Simulation summary

Compound & Space group & Case & Theory & Remark & Result \\
\hline
matlockite-type GdOCl(100) surface & - & t_film = 3.9 Å & HSE03 & - & calculated electronic band gap 5.87 eV \\
Pd1 Sn2 Sr1 Zn1 & P4/nmm & - & OFR2 & - & average DOS within approximately ±0.2 eV of the Fermi level 0.405 states/eV per atom \\
TiPtGa & P63/mmc & (11-20) surface, 8.7 Å film & r2SCAN+rVV10 & - & work function Φ 4.92 eV \\
Pb6 S5 Te1(110) surface & P2/m & t_film = 11.0 Å & r2SCAN+rVV10 & - & surface energy σ 0.51 J m⁻² \\
WPd2Pt6 & Immm & - & PET-OMAD-S (machine-learned potential) & - & enthalpy of formation -0.22 eV atom⁻¹ \\
Sb2 Sn1 Sr2 & P4/mbm & - & MS-B86bl & - & calculated electronic band gap 0.00 eV \\
N1 Ta1 V1(11-20) surface & P3m1 & t_film = 4.5 Å & HSE06 hybrid DFT & - & average DOS within approximately ±0.2 eV of the Fermi level 0.338 states/eV per atom \\
Ir1 Na1 S2 & R-3m & - & r2SCAN meta-GGA & - & a-axis length 3.645 Å; unit-cell edge length c 18.51 Å \\
hexagonal YSi₂(10-11) surface & - & t_film = 7.8 Å & HSE06 hybrid DFT & doubtful & average DOS within approximately ±0.2 eV of the Fermi level 0.271 states/eV per atom \\
Co1 W1(10-10) surface & R-3m & t_film = 6.2 Å & r2SCAN meta-GGA & - & net magnetic moment μ 0.65 μB/atom \\
Se1 Te1 Zr1 & P2₁/m & - & r2SCAN+D3(BJ) & - & average DOS within approximately ±0.2 eV of the Fermi level 0.083 states/eV per atom \\
Pd2 Sn3 Y3 & P31m & Co_Pd center, 1/6 substitution & r2SCAN meta-GGA & - & a-axis length 7.592 Å; unit-cell edge length c 3.725 Å; average nearest-neighbor distance at the 9-coordinate dopant site 2.875 Å; change in average atomic volume -1.178 % \\